Ti3C2Sb (space group P63/mmc) / r²SCAN / mean ε2 of the transitions between bands from 800 to 2500 nm: 36.9 / mean absorption of a small sphere in water from 700 to 1350 nm: 5.4 μm² per μm³ / mean absorption of a small sphere in water from 400 to 700 nm: 15.8 μm² per μm³
Ti4SiN2 (space group Cmcm) / r²SCAN / mean ε2 of the transitions between bands from 800 to 2500 nm: 40.6 / mean absorption of a small sphere in water from 700 to 1350 nm: 5.3 μm² per μm³ / mean absorption of a small sphere in water from 400 to 700 nm: 16.3 μm² per μm³
Ta4GaSi (space group P4/mcc) / r²SCAN / mean ε2 of the transitions between bands from 800 to 2500 nm: 27.5 / mean absorption of a small sphere in water from 700 to 1350 nm: 4.8 μm² per μm³ / mean absorption of a small sphere in water from 400 to 700 nm: 11.7 μm² per μm³
Fe8Ir (space group R-3) / r²SCAN / mean ε2 of the transitions between bands from 800 to 2500 nm: 37.8 / mean absorption of a small sphere in water from 700 to 1350 nm: 4.8 μm² per μm³ / mean absorption of a small sphere in water from 400 to 700 nm: 14.4 μm² per μm³